RbKGa2F8 (space group #82) by r²SCAN -> mh* (ab plane) 44 m_e
Co5In6 (space group #71) by r²SCAN -> mean Bader charge on cobalt atoms -0.30 e, mean Bader charge on indium atoms 0.25 e
Gd3CuAl3Ge2 (space group #189) by r²SCAN -> E_f -0.69 eV/atom
FeAlIrO6 (space group #163) by r²SCAN+U -> magnetization 0.26 T, spin polarization at EF -29 %
Co3Cr(PO4)4 (space group #6) by r²SCAN+U -> calculated direct gap Eg^dir 1.00 eV
C3H3AgN2 (space group Pbca) by r²SCAN+rVV10 -> calculated band-gap energy 2.96 eV
CaPtGe (space group #14) by r²SCAN -> Ca 3d PDOS at EF (states/eV/Ca atom) 0.14, Pt 5d PDOS at EF (states/eV/Pt atom) 0.13, Ge 4s PDOS at EF (states/eV/Ge atom) 0.029, Ge 4p PDOS at EF (states/eV/Ge atom) 0.20
Ru2CrAl (space group #123) by r²SCAN -> calculated band-gap energy 0.00 eV